First-principles data

crystal, space group, system, theory, remark, result
AgCuSe2, "C2/m, No. 12", -, r²SCAN+rVV10, -, elastic shear modulus 14 GPa; Young's modulus 38 GPa
chalcopyrite ZnSnP2, "I-42d, No. 122", -, r²SCAN's bands fitted to HSE06's (with spin-orbit coupling), -, input bandgap (HSE06+SOC) 1.66 eV
ZnSnGeAsP, "P1, No. 1", -, DFT-HSE06, -, theoretical direct band gap 0.69 eV; volumetric mass density 5.47 g/cc; energy above the convex hull of competing phases 153 meV atom⁻¹
Lu2V2O7 (001) surface, "C2/m, No. 12", -, DFT-r2SCAN, -, surface energy γ 1.00 J m⁻²
AgCdGaTe3 (301) surface, "C222_1, No. 20", -, r²SCAN+rVV10, -, surface energy γ 0.43 J m⁻²
K2Mg3SiP4, "Ibam, No. 72", "temperature: 900, bands: hse06, carriers: holes, doping: 19", strained cells' stresses (r²SCAN), -, longitudinal modulus used as AMSET input 46 GPa
Li4CoTeO6, C2, -, DFT-r2SCAN, the magnetic order is undecided, total magnetic moment per atom 0.25 μB/atom
LiInSi2O6 clinopyroxene, -, -, DFT-HSE06, -, E_f -2.52 eV atom⁻¹
MgZrBi, "P4/nmm, No. 129", -, r²SCAN+rVV10, -, volumetric mass density 7.44 g/cc; energy above the convex hull of competing phases -87 meV atom⁻¹; cohesive energy (E_coh) 3.90 eV atom⁻¹; density of states at the Fermi energy 0.23 per eV per atom
ZrRh, "Cmcm, No. 63", -, DFT-r2SCAN, -, bulk modulus K 168 GPa
NaYMo2O8, I-4, -, r²SCAN+rVV10, -, average volume per atom 12.4 Å3/atom
TiMoAs2, "Pmc2_1, No. 26", -, DFT-r2SCAN, -, "r2SCAN electron-phonon resistivity at room temperature in the lowest-resistivity direction, including any SOC correction 60.49 μΩ·cm"
ZnZrNb2O8, P2, -, DFT-r2SCAN, -, E_f -2.91 eV atom⁻¹
double perovskite Ba2InNbO6, -, -, DFT-r2SCAN, -, maximum acousto-optical figure of merit n⁶p²/(ρv³) for longitudinal sound waves 0.44 10⁻¹⁵ s³/kg; max. Brillouin FOM (n⁷p²/ρv) 4.1 10⁻⁹ m² s/kg; orientation-averaged dn/dp -0.94 10⁻³ per GPa; max. stress optical coefficient (SOC) 2.61 per TPa
PdCr2O6, Pnnm, -, r²SCAN+U, -, elastic shear modulus 87 GPa; Young's modulus 224 GPa
Y3Ti2N4, "P-3m1, No. 164", -, rev-vdW-DF2, -, total magnetic moment per atom 0.00 μB/atom